Calculated properties

transition-state theory on HSE06-D3(BJ)//r2SCAN+rVV10 run on otherwise H-covered Si(001)-2×1, reaction SiHCl3(g) → SiHCl2* + Cl* (dissociative adsorption; SiHCl2 goes to the C atom and Cl to the Si atom) at the two atoms of one dimer (bare Si and bare C), 2.36 nm² cell (remark: r2SCAN+rVV10 missed its lab check on barriers) finished: common logarithm of the rate constant in s⁻¹ for the adsorbed reactant to cross the barrier at 800 °C = 11.4, common logarithm of the rate constant in s⁻¹ for the adsorbed reactant to cross the barrier at 1000 °C = 11.4
hybrid DFT (HSE06) run on ordered Hf0.5Zr0.5O2 (space group Pc), Ti-on-Hf substitution, polar orthorhombic phase, Hf and Zr in alternate (001) planes, charge +2, spin 1, about C1 symmetry, nucleus: O with 1 Ti at 1.90 Å, 1 Zr at 2.25 Å and 1 Hf at 2.53 Å, 2.75 Å from the atom with the most spin (remark: a lower, rearranged state exists) finished: principal component of A(¹⁷O) with the smallest absolute value = 11.8 MHz, oxygen-17 hyperfine interaction tensor eigenvalue with the middle absolute value = 12.6 MHz, largest-magnitude principal value of the ¹⁷O hyperfine tensor = -100 MHz, core spin-polarisation contribution to A_iso(¹⁷O) = 33.2 MHz
LC-ωPBE-D3(BJ)/SMD//B3LYP-D4 with no outer waters run on aqueous conversion of [Al(H3SiO4)2(H2O)4]⁺ (octahedral, singlet, ligand bound by 2 O, protonated at O ×6) to [Al(H3SiO4)2(H2O)3]⁺ (trigonal bipyramidal, singlet, ligand bound by 2 O, protonated at O ×6), balanced by liquid water; ligand, in any protonation state: silicate (remark: not checked against measurements) finished: standard Gibbs energy difference (products − reactants) at 25 °C = 4.5 kJ mol⁻¹
ωB97M-V//ωB97X-D3(BJ) run on gaseous SiCl3(OtBu), name: (tert-butoxy)trichlorosilane finished: energy change of the cation on relaxation from the neutral geometry = -0.77 eV